Computed values

| compound | space group | method | DOS near EF (about ±0.4 eV) [states/eV per atom] |
|---|---|---|---|
| Ge2Hf2V | P4/mbm | LAK | 0.524 |